According to hybrid DFT (HSE06), TaTi2Si3 (P2/m) has a DOS near EF (about ±0.2 eV) of 0.426 states/eV per atom. According to hybrid DFT (HSE06), the (110) surface of MoRhPt (I4mm) (5.8 Å film) has a DOS near EF (about ±0.2 eV) of 0.825 states/eV per atom. According to DFT (r2SCAN), the (001) surface of Y2PtSi (P21/m) (14.6 Å film) has a DOS near EF (about ±0.2 eV) of 0.323 states/eV per atom. At the DFT (PBEsol) level, the (100) surface of Hf2CoGe2 (P4/mbm) (9.3 Å film) shows a DOS near EF (about ±0.2 eV) of 0.425 states/eV per atom. At the hybrid DFT (HSE06) level, the (1 1 0) surface plane of Al2Au8Y (C2/m) (8.1 Å thin film) shows a DOS near EF (about ±0.2 eV) of 0.265 states/eV per atom. At the hybrid DFT (HSE06) level, the (10-11) surface of Cu6Zn (R-3) (4.2 Å film) shows a DOS near EF (about ±0.2 eV) of 0.244 states/eV per atom. At the vdW-DF3-opt2 level, the (001) surface of RbCuTe3 (C2/c) (15.4 Å film) shows a DOS near EF (about ±0.2 eV) of 0.400 states/eV per atom. According to TASK, the (0001) surface plane of Ga2ZnAu2 (P-3m1) (15.8 Å thin film) has a DOS near EF (about ±0.2 eV) of 0.281 states/eV per atom. According to DFT-LDA, InIr8 (I4/mmm) has a DOS near EF (about ±0.2 eV) of 1.177 states/eV per atom. At the SCAN+rVV10 level, Zn2ZrSc (P4/mmm) shows a DOS near EF (about ±0.2 eV) of 0.819 states/eV per atom and a mean magnitude of the group velocity on the Fermi surface of 2.511 10⁵ m/s. According to HISS, the (100) surface of LaPt2Ge (Pnma) (3.8 Å film) (remark: doubtful) has a DOS near EF (about ±0.2 eV) of 0.453 states/eV per atom. At the DFT (r2SCAN) level, the (1 0 0) surface plane of InIr2Zr (I4/mmm) (4.3 Å thin film) (remark: doubtful) shows a DOS near EF (about ±0.2 eV) of 0.647 states/eV per atom. According to HISS, the (1 0 0) surface plane of NiRuMo2 (I4/mmm) (5.7 Å thin film) has a DOS near EF (about ±0.2 eV) of 0.665 states/eV per atom. At the WC level, IrRu (P-3m1) shows a DOS near EF (about ±0.2 eV) of 0.887 states/eV per atom and a mean magnitude of the group velocity on the Fermi surface of 5.148 10⁵ m/s. According to r²SCAN+D3(BJ), the (1 0 0) surface plane of Ir2RhTe6 (C2/m) (10.0 Å thin film) has a DOS near EF (about ±0.2 eV) of 0.455 states/eV per atom. At the DFT-LDA level, the (1 1 0) surface plane of Mn2WTa3 (P4/mmm) (8.7 Å thin film) shows a DOS near EF (about ±0.2 eV) of 0.948 states/eV per atom. At the hybrid DFT (HSE06) level, USn3 (Pm-3m) (remark: not the ground state) shows a DOS near EF (about ±0.2 eV) of 0.629 states/eV per atom. At the DFT (PBEsol) level, a (10-10) film of VAl5 (about 13 Å thick ({11-20} on the underlying hexagonal axes), with Tl for the outermost Al) shows a DOS near EF (about ±0.2 eV) of 0.587 states/eV per atom, a spin polarisation in the vicinity of the Fermi level of 4.57 % and a highest spin magnetic moment among all atomic sites of 2.240 Bohr magnetons. At the hybrid DFT (HSE06) level, the (10-10) surface plane of Mn2Ge (P63/mmc) (14.2 Å thin film) shows a DOS near EF (about ±0.2 eV) of 0.296 states/eV per atom, a spin polarisation in the vicinity of the Fermi level of -11.79 % and a highest spin magnetic moment among all atomic sites of 4.120 Bohr magnetons. According to hybrid DFT (HSE06), the (10-10) surface plane of AsTe2 (P-3m1) (14.3 Å thin film) (remark: doubtful) has a DOS near EF (about ±0.2 eV) of 0.446 states/eV per atom. According to DFT (PBEsol), the (0 1 0) surface plane of Ga2Zn6Mg (Immm) (14.9 Å thin film) has a DOS near EF (about ±0.2 eV) of 0.300 states/eV per atom. According to r²SCAN+SOC, the (1 1 0) surface plane of CsCl-type TlLa (13.9 Å thin film) has a DOS near EF (about ±0.2 eV) of 0.948 states/eV per atom. According to DFT-LDA, the (1 0 0) surface plane of La5PSb4 (I4/mmm) (9.0 Å thin film) has a DOS near EF (about ±0.2 eV) of 0.276 states/eV per atom. At the DFT (PBEsol) level, the (1 0 1) surface plane of Ru5Ti4Ge (P4/mmm) (11.9 Å thin film) shows a DOS near EF (about ±0.2 eV) of 0.486 states/eV per atom.